Simulation summary

r2SCAN with spin–orbit coupling gives CdO [P63mc] a r2SCAN band gap with spin-orbit coupling of 0.08 eV. As measured, CdO (Fm-3m) has an optical gap of 2.3 eV.